DFT results

| compound | space group | system | theory | remark | diffusion barrier along [010] without ZPE correction [eV] | ZPE-corrected migration barrier in the [010] direction (ZPE from r2SCAN) [eV] |
|---|---|---|---|---|---|---|
| RhSi | Pnma | He_i migration, pathway passes through substitutional He on the Si site, with the Si atom kicked out | PBEsol on rescaled r²SCAN geometries | not checked against measurements | 1.02 | 0.97 |